Y3Zr/SiO2 was studied in r2SCAN meta-GGA (remark: a learned potential made the glass), where its effective work function of the metal on the dielectric equals 3.279 eV and its work function of the metal surface exposed by separating the interface equals 2.929 eV.
Within r2SCAN meta-GGA, crystalline AlTi on amorphous HfSiO4 with 4.5 O/nm² between them (remark: a learned potential made the glass; this method failed its lab check) is found to have an effective work function of the metal on the dielectric of 4.247 eV.
Within r2SCAN meta-GGA, crystalline PtTa/HfSiO4, interfacial oxygen 4.5 nm⁻² (remark: a learned potential made the glass; this method failed its lab check) is found to have an effective work function of the metal on the dielectric of 5.255 eV.
Within r2SCAN meta-GGA, crystalline Ni3Ir/ZrO2, interfacial oxygen 7 nm⁻² (remark: a learned potential made the glass; this method failed its lab check) is found to have an effective work function of the metal on the dielectric of 5.603 eV.
Within r2SCAN meta-GGA, crystalline MoAlN2/HfO2, interfacial oxygen 2 nm⁻² (remark: a learned potential made the glass; this method failed its lab check) is found to have an effective work function of the metal on the dielectric of 4.256 eV.
Zr3Pt on amorphous Al2O3 was studied in r2SCAN meta-GGA (remark: a learned potential made the glass; this method failed a lab check: effective work function on HfO₂), where its effective work function of the metal on the dielectric equals 3.782 eV.
RuSn on amorphous SiO2 was studied in r2SCAN meta-GGA (remark: a learned potential made the glass), where its effective work function of the metal on the dielectric equals 4.365 eV, its work function of the metal surface exposed by separating the interface equals 4.429 eV and its unrelaxed W_sep equals 0.043 J/m^2.
Within r2SCAN meta-GGA, crystalline Ta3V on amorphous HfSiO4 (remark: a learned potential made the glass; this method failed its lab check) is found to have an effective work function of the metal on the dielectric of 4.287 eV.
Within r2SCAN meta-GGA, crystalline HfWN2/HfO2, interfacial oxygen 2 nm⁻² (remark: a learned potential made the glass; this method failed its lab check) is found to have an effective work function of the metal on the dielectric of 3.906 eV.
crystalline Hf3MoN4/HfO2, interfacial oxygen 2 nm⁻² was studied in r2SCAN meta-GGA (remark: a learned potential made the glass; this method failed its lab check), where its effective work function of the metal on the dielectric equals 3.688 eV.
Within r2SCAN meta-GGA, largely disordered TlW/HfO2, interfacial oxygen 2 nm⁻² (remark: a learned potential made the glass; this method failed its lab check) is found to have an effective work function of the metal on the dielectric of 4.209 eV.
Within r2SCAN meta-GGA, crystalline Cu3Ta/Al2O3 (remark: a learned potential made the glass; this method failed its lab check) is found to have an effective work function of the metal on the dielectric of 4.188 eV.
Within r2SCAN meta-GGA, crystalline ScZrC2/ZrO2, interfacial oxygen 4.5 nm⁻² (remark: a learned potential made the glass; this method failed its lab check) is found to have an effective work function of the metal on the dielectric of 3.619 eV.
Within r2SCAN meta-GGA, Ti3Pt on amorphous ZrO2 (remark: a learned potential made the glass; this method failed a lab check: effective work function on HfO₂) is found to have an effective work function of the metal on the dielectric of 3.805 eV.
Within r2SCAN meta-GGA, crystalline Zr3HfC4/HfO2, interfacial oxygen 4.5 nm⁻² (remark: a learned potential made the glass; this method failed its lab check) is found to have an effective work function of the metal on the dielectric of 3.450 eV.
largely disordered Al3Ir/Al2O3, interfacial oxygen 7 nm⁻² was studied in r2SCAN meta-GGA (remark: a learned potential made the glass; this method failed its lab check), where its effective work function of the metal on the dielectric equals 3.550 eV.
Within r2SCAN meta-GGA, TaTi/ZrO2 (remark: a learned potential made the glass; this method failed a lab check: effective work function on HfO₂) is found to have an effective work function of the metal on the dielectric of 3.829 eV.
crystalline MoC/ZrO2 was studied in r2SCAN meta-GGA (remark: a learned potential made the glass; this method failed its lab check), where its effective work function of the metal on the dielectric equals 4.038 eV.
Within r2SCAN meta-GGA, crystalline ScTiN2 on amorphous ZrO2 with 2 O/nm² between them (remark: a learned potential made the glass; this method failed its lab check) is found to have an effective work function of the metal on the dielectric of 4.201 eV.
Within r2SCAN meta-GGA, crystalline Mo3HfN4 on amorphous ZrO2 (remark: a learned potential made the glass; this method failed its lab check) is found to have an effective work function of the metal on the dielectric of 3.593 eV.
largely disordered Pd3Ca on amorphous Al2O3 with 7 O/nm² between them was studied in r2SCAN meta-GGA (remark: a learned potential made the glass; this method failed its lab check), where its effective work function of the metal on the dielectric equals 4.897 eV.
crystalline MoScN2/HfO2 was studied in r2SCAN meta-GGA (remark: a learned potential made the glass; this method failed its lab check), where its effective work function of the metal on the dielectric equals 3.649 eV.
CaSc/HfO2 was studied in r2SCAN meta-GGA (remark: a learned potential made the glass; this method failed a lab check: effective work function on HfO₂), where its effective work function of the metal on the dielectric equals 3.315 eV.
crystalline NbTiC2/Al2O3 was studied in r2SCAN meta-GGA (remark: a learned potential made the glass; this method failed its lab check), where its effective work function of the metal on the dielectric equals 4.190 eV.
Within r2SCAN meta-GGA, crystalline Nb3ScN4/HfSiO4, interfacial oxygen 2 nm⁻² (remark: a learned potential made the glass; this method failed its lab check) is found to have an effective work function of the metal on the dielectric of 4.753 eV.
AlRu/HfO2 was studied in r2SCAN meta-GGA (remark: a learned potential made the glass; this method failed a lab check: effective work function on HfO₂), where its effective work function of the metal on the dielectric equals 3.797 eV.
Within r2SCAN meta-GGA, crystalline Zr3Nb/HfO2, interfacial oxygen 7 nm⁻² (remark: a learned potential made the glass; this method failed its lab check) is found to have an effective work function of the metal on the dielectric of 3.617 eV.
crystalline Mo3HfN4/ZrO2, interfacial oxygen 4.5 nm⁻² was studied in r2SCAN meta-GGA (remark: a learned potential made the glass; this method failed its lab check), where its effective work function of the metal on the dielectric equals 4.779 eV.
Pt3Sc on amorphous HfO2 was studied in r2SCAN meta-GGA (remark: a learned potential made the glass; this method failed a lab check: effective work function on HfO₂), where its effective work function of the metal on the dielectric equals 4.511 eV.
Within r2SCAN meta-GGA, crystalline MoZrN2/ZrO2, interfacial oxygen 2 nm⁻² (remark: a learned potential made the glass; this method failed its lab check) is found to have an effective work function of the metal on the dielectric of 4.046 eV.
crystalline Al/HfSiO4 was studied in r2SCAN meta-GGA (remark: a learned potential made the glass; this method failed its lab check), where its effective work function of the metal on the dielectric equals 4.092 eV.
Hf3W/ZrO2 was studied in r2SCAN meta-GGA (remark: a learned potential made the glass; this method failed a lab check: effective work function on HfO₂), where its effective work function of the metal on the dielectric equals 3.738 eV.